DFT results

Crystal; Symmetry; System; Theory; Result
Co4Ni5; I4/mmm; (100) surface, 7.4 Å film; DFT-HSE06; "density of states N(E) averaged over approximately EF ± 0.2 eV 0.137 states/eV per atom; spin polarization near EF 50.07 %; maximum atom-resolved spin moment 2.263 μB"
UMoC2; Pnma; (001) surface, 16.5 Å film; rVV10; density of states N(E) averaged over approximately EF ± 0.2 eV 1.088 states/eV per atom
Ta₂BSe₂; R-3m; ultrathin sheet, 3 layers; LDA (VWN); density of states N(E) averaged over approximately EF ± 0.2 eV 0.359 states/eV per atom
Ti₄AlSiN₂; P-6m2; (11-20) slab, 7.4 Å film; HSE12s; density of states N(E) averaged over approximately EF ± 0.2 eV 0.431 states/eV per atom